Simulation summary

At the r2SCAN+rVV10 level, Ga$_2$Ni$_5$Sb [I4/mmm, no. 139] (remark: doubtful: the average over energy may be far from the value at the Fermi level itself, and can even change the other way) shows a density of states within about 0.2 eV of the Fermi energy of 0.516 states/eV per atom.
At the r2SCAN+D3(BJ) level, Nb$_2$Se [P4/nmm, no. 129] shows a lattice parameter a of 3.379 Å, a unit cell dimension c of 9.827 Å, a theoretical density of 7.839 g/cc, a mean nearest-neighbour distance of 2.709 Å and an average interlayer spacing of 9.827 Å.
According to DFT-r2SCAN, a neutral Ga vacancy (site 2 of 3) in As$_4$Ga$_3$In [P3m1, no. 156] (32-atom simulation cell) has a mean radial displacement of the defect's first coordination shell (positive outward) of -0.124 Å and a greatest distance moved by any host atom of 0.222 Å.
According to DFT-HSE06, BiPdTi$_6$ [Pm$\bar{3}$, no. 200] has a density of states within about 0.4 eV of the Fermi energy of 0.681 states/eV per atom.
At the DFT-r2SCAN level, a HfInSc$_2$(110) slab [P4/mmm, no. 123] (film thickness 9.2 Å) shows a vacuum work function of 3.7 eV.
According to DFT-r2SCAN, a neutral Ag vacancy (site 3 of 5) in Ag$_5$Al$_4$Cu [Pm, no. 6] (supercell size: 40 atoms, reference: pure elements) has a defect formation energy of 0.4 eV.
According to DFT-HSE06, the (110) surface of Ti3Mo2Pt [P4/mmm] (6.7 Å film) has a vacuum work function of 4.4 eV.
At the DFT-HSE06 level, a (100) film of Pt3Ni (about 8 Å thick, with Co for the outermost Ni) shows a total magnetic moment per atom of 0.7 μB/atom.
At the DFT-PBEsol level, CN$_2$Nb$_2$Ti [I4/mmm, no. 139] shows an enthalpy of formation of -1.2 eV/atom.
At the DFT-HSE06 level, a BiCl$_6$CsMn(11$\bar{2}$0) slab [P312, no. 149] (film thickness 10.2 Å) shows a γ$_{surf}$ of 0.2 J/m^2.
According to PBEsol+DMFT, a slab model of the (110) surface of Fe$_2$Pt$_3$V (film thickness ca. 8 Å, Miller indices {110} referred to the underlying tetragonal lattice) has a maximum long-time d-shell magnetic moment in the paramagnetic phase of 2.818 μB and a maximum short-time (τ = 0) d-shell moment of 2.959 μB.
According to HISS, As$_3$Nb$_2$P$_5$Ta$_2$ [P1, no. 1] has an alloy formation enthalpy from the Cm parent compounds TaNbAs$_4$ and TaNbP$_4$ of 17.37 meV per atom.